Simulation summary

formula  symmetry  case  method  remark  result
Hf3ZrSe4H8  R3m  -  RPA@r2SCAN  -  mixing enthalpy with respect to R3m HfSeH2 and R3m ZrSeH2 -0.354 meV atom⁻¹
TaMoC2  P-3m1  -  r2SCAN meta-GGA  -  a 3.015 angstrom; c lattice constant 5.631 angstrom
Co5NiAl6  P2/m  (100) facet, 6.0 Å slab  DFT (PBEsol)  -  density of electronic states g(E) within roughly 0.2 eV on either side of the Fermi level 0.680 states/eV per atom
Sc3In3TiSe8  R-3m  P_{Se} defect (next to 2 Sc and 1 Ti), x_P = 12.5%  r2SCAN meta-GGA  -  a 7.701 angstrom; c lattice constant 21.77 angstrom; ⟨d⟩ from the doped site to its 3 NNs 2.614 angstrom; volume change per atom -4.150 %
NaCuF3  Pnma  (001) facet, 10.7 Å slab  r2SCAN+D4  doubtful: the cells may differ in a second way, such as a distortion that only some of them made, so their differences needn't come from the stated change  calculated VBM–CBM gap 1.0 eV
IrCo2Ga  F-43m  Mn_{Co} defect (next to 4 Co and 4 Ir), x_Mn = 25%  WC  -  density of electronic states g(E) within roughly 0.4 eV on either side of the Fermi level 0.823 states/eV per atom; near-EF spin polarization -14.95 %; net spin magnetization integrated over the cell 7.685 Bohr magnetons; maximum local spin moment 3.025 Bohr magnetons
CoAgAl2  P-3m1  Hg substituting for Al, 1 in 18  DFT (PBEsol)  -  density of electronic states g(E) within roughly 0.4 eV on either side of the Fermi level 0.505 states/eV per atom; near-EF spin polarization -13.97 %; net spin magnetization integrated over the cell 5.195 Bohr magnetons; maximum local spin moment 0.668 Bohr magnetons
InGaAl4As6  P3m1  neutral As_{Ga} defect, supercell size: 48 atoms  r2SCAN+D3(BJ)  -  net spin magnetization integrated over the cell 0.000 Bohr magnetons; maximum local spin moment 0.000 Bohr magnetons